Simulation summary

compound; space group; case; theory; remark; result
tetragonal Hf₂Ge; I4/mcm; Ga substituting for Ge (GaGe), 1 in every 8 substituted; rev-vdW-DF2; -; density of states within about 0.4 eV of the Fermi energy 0.509 states/eV per atom
tetragonal Rh₂Pd(100) surface; I4/mmm; 4.0 Å thin film; r2SCAN; -; surface energy γ 2.3 J/m²
tetragonal NbNiGe(001) surface; I4/mmm; 19.3 Å thin film; r2SCAN; -; "mean nearest-neighbour (NN) spacing 2.499 Å; z_max − z_min of the slab's atomic positions 16.87 Å; shortest interatomic contact 2.399 Å"
orthorhombic CdHg₂Se₂Te(100) surface; Cmc2₁; 6.6 Å thin film; r2SCAN; -; calculated Eg 1.8 eV
tetragonal Na₂NiH₄; I4/mmm; Pd substituting for Ni (PdNi), 1 in every 9 substituted; PET-OMat-S (machine-learned potential); -; substitutional energy -0.4 eV
tetragonal Mg₂RuPt₉; P4/mmm; Fe substituting for Ru (FeRu), 1 in every 4 substituted; r2SCAN; -; "lattice parameter a 3.914 Å; c lattice constant 11.80 Å; mean dopant–neighbour distance over the 12 closest atoms 2.755 Å"
orthorhombic ScCoH₃; Cmcm; neutral H self-interstitial (Hᵢ), cell size N_atoms = 40; HSE06; -; "density of states within about 0.4 eV of the Fermi energy 0.095 states/eV per atom; spin polarization around the Fermi energy 94.98 %; total magnetization of the cell 9 μB; maximum atom-resolved spin moment 1.221 μB"
Bi₂Sb₂S₃Se₃; -; Sn substituting for Sb (SnSb) (6-fold site) in a sheet, 1 in every 12 substituted; r2SCAN; doubtful: it includes the strain energy of another functional's geometry; substitutional energy -0.1 eV
tetragonal Ag₂InBSe₄; I4̄; -; r²SCAN+D3(BJ)-ATM; -; "calculated largest gap near EF 0.980 eV; calculated energy of the lowest unoccupied state relative to the highest occupied state 0.980 eV"
orthorhombic KCNS(010) surface; -; 13.1 Å thin film; PBEsol; -; surface energy γ 0.2 J/m²
monoclinic Sr₂Ta₂O₇; C2/m; N substituting for O (NO) (3-fold site), 1 in every 21 substituted; HSE06; -; "lattice parameter a 6.771 Å; lattice constant b 10.39 Å; c lattice constant 5.723 Å; average distance from the dopant atom to the nearest neighboring atom 1.928 Å; volumetric strain based on volume per atom 0.535 %"
TaNbGe; Pnma; (001) surface, 4.2 Å film; PBEsol; -; surface energy γ 2.3 J/m²
trigonal Ba₃ScNb₂O₉; P3̄m1; neutral missing O atom (VO) (next to 1 Nb and 1 Sc), cell size N_atoms = 30; HSE06; -; density of states within about 0.4 eV of the Fermi energy 0.230 states/eV per atom
rhombohedral Ti₃InS₆(112̄0) surface; R3̄; 11.6 Å thin film; PBEsol; -; electron work function 5.3 eV
Nb₂SC MAX phase; -; Se substituting for S (SeS), 1 in every 8 substituted; r2SCAN; -; "lattice parameter a 3.331 Å; c lattice constant 11.59 Å; mean dopant–neighbour distance over the 6 closest atoms 2.692 Å; volumetric strain based on volume per atom 0.891 %"
CaSb₂F₁₂; -; neutral missing F atom (VF) (site 5 of 6) in a sheet, cell size N_atoms = 30; SOGGA; doubtful; electron affinity 6.9 eV